Calculated properties

With HSE06, we obtain for a near-interface N vacancy with incorporated F in the Si<sub>3</sub>N<sub>4</sub>/Si(001) stack (at a depth of 2.1 Å in amorphous Si<sub>3</sub>N<sub>4</sub> from interface 1) (remark: one site in one model; this method missed its lab check) a 29Si isotropic hyperfine interaction at the main spin-bearing atom, charge state -1 of -1072.0 MHz.

Calculations on interstitial H near the Si(111)/SiO<sub>2</sub> interface (0.1 Å deep in the amorphous SiO<sub>2</sub> measured from interface #1, number of Si bonds 2 for charge +1 e and 1 for charge -1 e) with HSE06 (remark: one site in one model; this method missed its lab check) yield a 29Si isotropic hyperfine interaction at the main spin-bearing atom, charge state 0 of -232.8 MHz.